DFT results

When Y3Ir8Zn (R3m, #160) is calculated with r2SCAN, the real part ε_1 of the complex permittivity for 633 nm light is -12 and the ε_2 at 633 nm is 43.

When Au7As (Fm-3m, #225) is calculated with r2SCAN, the real part ε_1 of the complex permittivity for 633 nm light is -16 and the ε_2 at 633 nm is 19.

We ran r2SCAN on Sc2Rh5Ge (Pbam, #55) and found that its real part ε_1 of the complex permittivity for 633 nm light is 10 and its ε_2 at 633 nm is 24.

We ran r2SCAN on Sc4IrAg3 (P4/mmm, #123) and found that its real part ε_1 of the complex permittivity for 633 nm light is -2.8 and its ε_2 at 633 nm is 7.3.

We ran r²SCAN+rVV10 on Ca2Sc2Sb2P (I4/mmm, #139) and found that its real part ε_1 of the complex permittivity for 633 nm light is 11 and its ε_2 at 633 nm is 9.2.

We ran r2SCAN on Sc2FeB6 (Pbam, #55) and found that its real part ε_1 of the complex permittivity for 633 nm light is 9.8 and its ε_2 at 633 nm is 18.

We ran r2SCAN on Nb12IrPt3 (Pmmm) and found that its real part ε_1 of the complex permittivity for 633 nm light is -5.9 and its ε_2 at 633 nm is 37.

When Ca3Mg2Pd4 (C2/m, #12) is calculated with r2SCAN, the real part ε_1 of the complex permittivity for 633 nm light is -6.0 and the ε_2 at 633 nm is 8.7.

We ran r2SCAN on V5Ga4 (I4/mmm, #139) and found that its real part ε_1 of the complex permittivity for 633 nm light is 13 and its ε_2 at 633 nm is 28.

When Y2ZrGaN (P4/mmm, #123) is calculated with r2SCAN, the real part ε_1 of the complex permittivity for 633 nm light is 5.6 and the ε_2 at 633 nm is 23.

When Ag5Zn (Cm, #8) is calculated with r2SCAN, the real part ε_1 of the complex permittivity for 633 nm light is -22 and the ε_2 at 633 nm is 6.8.

We ran r2SCAN on EuRu2GeAs (I4mm, #107) and found that its real part ε_1 of the complex permittivity for 633 nm light is 6.1 and its ε_2 at 633 nm is 15.

We ran r²SCAN+rVV10 on Hf2BCl2 (R-3m, #166) and found that its real part ε_1 of the complex permittivity for 633 nm light is 3.0 and its ε_2 at 633 nm is 4.7.

We ran r2SCAN on CaPd2GeSi (P4/nmm) and found that its real part ε_1 of the complex permittivity for 633 nm light is -12 and its ε_2 at 633 nm is 10.

We ran r2SCAN on Sc2Cu2Ga (Immm, #71) and found that its real part ε_1 of the complex permittivity for 633 nm light is -8.5 and its ε_2 at 633 nm is 13.

When Mo3CrGa2C2 (P3m1) is calculated with r2SCAN, the real part ε_1 of the complex permittivity for 633 nm light is 3.8 and the ε_2 at 633 nm is 18.

We ran r2SCAN on YScPTe (R3m) and found that its real part ε_1 of the complex permittivity for 633 nm light is 6.9 and its ε_2 at 633 nm is 12.

We ran r2SCAN on ScNiPdSi3 (I4/mmm, #139) and found that its real part ε_1 of the complex permittivity for 633 nm light is 3.7 and its ε_2 at 633 nm is 20.

We ran r2SCAN on Sr2Ag4Zn3 (Fmmm, #69) and found that its real part ε_1 of the complex permittivity for 633 nm light is -15 and its ε_2 at 633 nm is 9.4.

When Pd3Pt3In2 (Pmmm, #47) is calculated with r2SCAN, the real part ε_1 of the complex permittivity for 633 nm light is -8.7 and the ε_2 at 633 nm is 28.

When Y2Ni3ZnGa4 (P-4m2, #115) is calculated with r2SCAN, the real part ε_1 of the complex permittivity for 633 nm light is -8.0 and the ε_2 at 633 nm is 12.

We ran r2SCAN on Sc5NbN6 (C2/m, #12) and found that its real part ε_1 of the complex permittivity for 633 nm light is 1.1 and its ε_2 at 633 nm is 1.8.

When Mg4Ir7Ge6 (Im-3m) is calculated with r2SCAN, the real part ε_1 of the complex permittivity for 633 nm light is 14 and the ε_2 at 633 nm is 15.

When PbTe3 (Im-3m, #229) is calculated with r²SCAN+rVV10, the real part ε_1 of the complex permittivity for 633 nm light is 10 and the ε_2 at 633 nm is 37.